{"compound": "orthorhombic HfNbTa₂O₈", "space_group": "Pmmm", "method": "SevenNet-0 (machine-learned potential)", "remark": "doubtful: the cell and its end members may not have kept one structure", "mixing enthalpy with respect to Pmmm Nb₃HfO₈ and Pmmm Ta₃HfO₈ [meV atom⁻¹]": -16.40}